With GLLB-SC, we obtain for HfO2 (space group P3121) (remark: doubtful) a directional harmonic mean hole mass ⟨1/m$_h$*⟩⁻¹ of 2.636 m_e.

With vdW-DF-cx, we obtain for Y$_4$S$_3$O$_4$ (space group Amm2, No. 38) a directional harmonic mean hole mass ⟨1/m$_h$*⟩⁻¹ of 0.888 m_e.

With r²SCAN, we obtain for Mg$_2$Hg$_3$ZnS$_6$ (space group P3m1, No. 156) (at 0.5 GPa) a directional harmonic mean hole mass ⟨1/m$_h$*⟩⁻¹ of 0.392 m_e.

Calculations on YbFCl (space group P4/nmm, No. 129) (at 6 GPa) with SCAN (remark: 4f levels left out) yield a directional harmonic mean hole mass ⟨1/m$_h$*⟩⁻¹ of 1.050 m_e and a median of the optical transition energies of 11.51 eV.

With r²SCAN, we obtain for Cd$_2$SiTe$_4$ (space group I$\bar{4}$2m, No. 121) a directional harmonic mean hole mass ⟨1/m$_h$*⟩⁻¹ of 0.510 m_e, a G$_H$ of 12.58 GPa, a Young's modulus (Voigt–Reuss–Hill average) of 32.54 GPa, a C11 of 41.18 GPa and a C12 of 13.87 GPa.

Calculations on SrNiSO6 (space group P312) (-0.5% biaxial strain in the (0001) plane) with HSE06 (remark: doubtful) yield a directional harmonic mean hole mass ⟨1/m$_h$*⟩⁻¹ of 2.903 m_e.

With r²SCAN, we obtain for KHBr2 (space group R-3m) a directional harmonic mean hole mass ⟨1/m$_h$*⟩⁻¹ of 1.522 m_e, a G$_H$ of 1.20 GPa, a Young's modulus (Voigt–Reuss–Hill average) of 3.46 GPa, a C11 of 11.13 GPa and a C12 of 8.07 GPa.

With PBEsol, we obtain for La4SeS3O4 (space group Cm) (at 2 GPa) (remark: doubtful) a directional harmonic mean hole mass ⟨1/m$_h$*⟩⁻¹ of 0.817 m_e.

With LDA, we obtain for Zn$_6$SnS$_3$Se$_4$ (space group Cm, No. 8) a directional harmonic mean hole mass ⟨1/m$_h$*⟩⁻¹ of 0.659 m_e.

With TASK, we obtain for Rb$_2$AuRhF$_6$ (space group Fm$\bar{3}$m, No. 225) (remark: doubtful) a directional harmonic mean hole mass ⟨1/m$_h$*⟩⁻¹ of 4.286 m_e.

Calculations on C$_8$H$_6$S$_2$ (space group P2$_1$/c, No. 14) (uniaxial strain ε = +1.5% along [001]) with HLE17 yield a directional harmonic mean hole mass ⟨1/m$_h$*⟩⁻¹ of 6.933 m_e.

With r²SCAN, we obtain for an ultrathin sheet of PbFCl a directional harmonic mean hole mass ⟨1/m$_h$*⟩⁻¹ of 0.948 m_e and an average two-dimensional elastic modulus E$_{2D}$ of 53.53 N/m.

With PBEsol, we obtain for HfSi5N8 (space group F-43m) a directional harmonic mean hole mass ⟨1/m$_h$*⟩⁻¹ of 1.348 m_e, a G$_H$ of 144.4 GPa, a Young's modulus (Voigt–Reuss–Hill average) of 368.7 GPa, a C11 of 403.2 GPa and a C12 of 210.9 GPa.

Calculations on Cu$_2$InGaS$_4$ (space group I$\bar{4}$2m, No. 121) with r²SCAN yield a directional harmonic mean hole mass ⟨1/m$_h$*⟩⁻¹ of 0.362 m_e.

With rev-vdW-DF2, we obtain for h-boron nitride (uniaxial strain ε = +1% along [1$\bar{1}$00]) (remark: doubtful) a directional harmonic mean hole mass ⟨1/m$_h$*⟩⁻¹ of 0.971 m_e.

With r²SCAN, we obtain for Na2ZnBr4 (space group Cmmm) (remark: doubtful) a directional harmonic mean hole mass ⟨1/m$_h$*⟩⁻¹ of 1.215 m_e.